DFT results

V2CuS4 (space group Imm2), at 10 GPa by HSE06 => density of states N(E) averaged over approximately E_F ± 0.2 eV 0.425 states/eV per atom
tetragonal TaRu₂Si (space group P4/mmm), cell parameters taken from WRu₂Si by BEEF-vdW => density of states N(E) averaged over approximately E_F ± 0.2 eV 0.744 states/eV per atom, average electron speed at the Fermi level 4.704 10⁵ m/s
cubic WAl₃ (space group Pm3̄m), cell parameters taken from TiAl₃ by LDA => density of states N(E) averaged over approximately E_F ± 0.2 eV 0.792 states/eV per atom, average electron speed at the Fermi level 4.030 10⁵ m/s
In2N (space group R-3m) by HSE06+D3(BJ) => density of states N(E) averaged over approximately E_F ± 0.2 eV 0.212 states/eV per atom